Computed values

DFT-PBE run on CaF2-type nickel disilicide finished: B0 = 145 GPa
DFT-PBEsol run on ZrCo2NiGe4 (Pm) finished: density of states N(E) averaged over approximately EF ± 0.2 eV = 0.539 states/eV per atom